Calculated properties

TM run on Au3Ag (space group P6_3/mmc), neutral missing Ag atom, 24-atom cell, Ag-rich finished: energy of formation = 1.19 eV
DFT (PBEsol) run on Ga4BAs3Sb2 (space group R3m), neutral B-on-Ga antisite (site 1 of 4), 40-atom cell, from the pure elements finished: energy of formation = 1.71 eV